{"formula": "RhIr2V", "sg": "P4/mmm, tetragonal", "case": "+1% equibiaxial strain in (110)", "xc": "PET-OMAD-S (machine-learned potential)", "lowest optical phonon at the zone centre (negative if imaginary) [cm⁻¹]": 108.3}
{"formula": "AlTaZrC", "sg": "Cm, monoclinic", "xc": "WC", "remark": "doubtful: it includes the strain energy of another functional's geometry", "formation energy [eV per atom]": -0.66}